Computed values

## Mg2GaSbO6 in R3
r2SCAN+rVV10 results
formation energy: -2.35 eV/atom

## SrAcAlTiO6 in P4/nmm, Au interstitial defect (Au_{i})
the study of a defect (r2SCAN, against HSE06's band edges) results
defect's formation energy in mid-gap, under the growth that favours it: 7.19 eV
mid-gap cost of interstitial Au from its element: 7.19 eV

## Y6WO12 in R-3
r²SCAN results
electronic permittivity by r2SCAN: 4.21

## In2Zr9N9 in I4/mmm, no spin
r²SCAN results
theoretical band gap: 0.00 eV

## Ba2OTe in P4/nmm, (001)-oriented surface
r2SCAN+rVV10 results
surface energy: 0.30 J/m2

## Pb3Sn3Se5S in Cm
vdW-DF3-opt2 results
formation energy: -0.49 eV/atom

## NaFe4As2 in P4_2/mnm
r²SCAN results
formation energy: -0.12 eV/atom

## potassium trimolybdate in C2/c
an optimally tuned hybrid (PBE-based) results
tuned share of exact exchange at short range: 20.4 %
spread of the Wannier function that it's tuned on: 1.10 Å²

## AcAlO3 in Pm-3m
HSE06 results
theoretical least direct gap: 5.59 eV

## Ag16BiAl7B8Se32 in P-4
r2SCANh results
volume: 22.1 Å³/atom

## Zr2SnN4 in Fd-3m
r2SCAN+rVV10 results
formation energy: -1.21 eV/atom

## Ge7S3 in P-3
HSE06 results
formation energy: -0.15 eV/atom

## CdPdSn2O6 in Cmmm
r2SCAN+rVV10 results
density: 7.39 g/cm³
energy above competing phases: 13 meV/atom
cohesive energy: 4.53 eV/atom

## CaRh3Be2 in P6/mmm
r²SCAN results
net magnetic moment: 0.00 μB/atom

## InTa2WSe6 in P-6, (0001)-oriented surface
r²SCAN results
work function: 4.36 eV

## Ba9Ga8C48 in P-6m2
r2SCAN+rVV10, for its lowest face results
surface energy: 0.29 J/m²
work function: 1.71 eV

## red lead (Pb3O4)
HSE06 results
net magnetic moment: 0.00 μB/atom

## ZnTa3S6 in P6_3/mcm, (0001)-oriented surface
GGA-PBEsol results
surface energy: 0.47 J/m2

## HgZn2BeTe4 in P-4m2
r2SCAN+rVV10 results
density: 6.28 g/cm³
energy above competing phases: 31 meV/atom
cohesive energy: 2.64 eV/atom

## orthorhombic cesium lead bromide, (301)-oriented surface
r2SCAN+rVV10 results
surface energy: 0.24 J/m2

## potassium tetrachlorostannate(II) in Cc
G0W0 with the Bethe-Salpeter equation (from r2SCAN) results
theoretical optical gap by G0W0 and the Bethe-Salpeter equation: 5.10 eV
energy of the lowest direct exciton by G0W0 and the Bethe-Salpeter equation: 5.15 eV
theoretical binding energy of the exciton that the optical gap counts: 1.15 eV

## Hf2Ni in I4/mcm, (321)-oriented surface, no spin
r²SCAN results
surface energy: 2.16 J/m2

## Cs3TeSe in P-6
r2SCAN+rVV10 results
net magnetic moment: 0.00 μB/atom

## iron(II) oxide in P-1
r2SCAN+U+rVV10 results
net magnetic moment: 0.00 μB/atom